* pristine TiN(100) compared to amorphous Si3N4 bearing NH2 (4.3 nm⁻²) and NH (4.3 nm⁻²), initial uptake of tricarbonyl(2,3-dimethylbutadiene)ruthenium after the inhibitor butanal (100 Pa; a layer with a one-molecule gap in each cell wherever it stays), 10 Pa precursor partial pressure: transition-state theory on r2SCAN+rVV10 (no better than guessing on published processes) (remark: this method missed its lab check on sticking probabilities; first steps on ideal surfaces, not a film's selectivity; one patch of a glass that a learned potential made; the limits are for a further step that takes 1 s or no time; the slab has a lower form; this approach missed its lab check on selectivity; uptake on TiN(100) is rough) lower limit of log10 of the uptake rate on TiN(100) over that on Si3N4 (150 °C) -17.3, lower limit of log10 of the uptake rate on TiN(100) over that on Si3N4 (250 °C) -17.1, lower limit of log10 of the uptake rate on TiN(100) over that on Si3N4 (350 °C) -16.9, upper limit of log10 of the uptake rate on TiN(100) over that on Si3N4 (150 °C) -6.7, upper limit of log10 of the uptake rate on TiN(100) over that on Si3N4 (250 °C) -5.9, upper limit of log10 of the uptake rate on TiN(100) over that on Si3N4 (350 °C) -5.3